* BiCuO2 (P21/m): r2SCAN+U+rVV10 density 8.02 g/cm³, energy above competing phases 42 meV/atom
* HfNi15Cu14H16 (P4): r²SCAN density 8.78 g/cm³, cohesive energy 3.67 eV/atom, states at Fermi level 0.292 per eV per atom
* W3MoC4 (Imm2): r²SCAN density 13.88 g/cm³, energy above competing phases 1 meV/atom, cohesive energy 7.67 eV/atom, states at Fermi level 0.15 per eV per atom
* strontium titanium trioxide (SrTiO3) (R-3c): r²SCAN density 5.11 g/cm³, cohesive energy 6.45 eV/atom; vs experimental value: SrTiO3 (cubic, Pm-3m): density 5.116 g/cm³ (single crystal, 293 K)
* Cs2Sc4O7 (C2/m): r2SCAN+rVV10 density 4.58 g/cm³, energy above competing phases 11 meV/atom, cohesive energy 6.28 eV/atom
* Ti4SnO10 (P-1): r²SCAN density 4.83 g/cm³, energy above competing phases 30 meV/atom, cohesive energy 6.36 eV/atom
* CoRhGa2 (Fm-3m), spin-unpolarized: r²SCAN density 9.92 g/cm³, cohesive energy 4.37 eV/atom, states at Fermi level 0.411 per eV per atom
* Na2Si25C24H15I (P1): r²SCAN density 2.37 g/cm³, energy above competing phases 47 meV/atom
* Pd12Cu3Sn4 (I-43d): r²SCAN density 10.82 g/cm³, cohesive energy 4.22 eV/atom, states at Fermi level 0.517 per eV per atom
* Rh2Ge3Te3 (Cc): r2SCAN+rVV10 density 7.62 g/cm³, energy above competing phases 120 meV/atom, cohesive energy 4.22 eV/atom, states at Fermi level 0.16 per eV per atom
* CaPb3Ru4O14 (R-3m): r²SCAN density 7.90 g/cm³, energy above competing phases 7 meV/atom, cohesive energy 4.83 eV/atom, states at Fermi level 0.38 per eV per atom
* Rb7LiHf22Te48 (P1): r2SCAN+rVV10 density 6.66 g/cm³, energy above competing phases 27 meV/atom, cohesive energy 4.53 eV/atom
* Sc5SiSb4 (Cmcm): r²SCAN density 5.12 g/cm³, energy above competing phases 56 meV/atom, cohesive energy 4.50 eV/atom, states at Fermi level 0.26 per eV per atom
* TaNbSnC (R-3m): r²SCAN density 10.53 g/cm³, energy above competing phases 85 meV/atom, cohesive energy 6.74 eV/atom, states at Fermi level 0.30 per eV per atom
* CsIr2Ge2 (I4/mmm): r²SCAN density 8.80 g/cm³, cohesive energy 4.85 eV/atom, states at Fermi level 0.537 per eV per atom
* Y2ON (I41/amd): r2SCAN+rVV10 density 6.13 g/cm³, energy above competing phases 24 meV/atom, cohesive energy 6.74 eV/atom, states at Fermi level 0.23 per eV per atom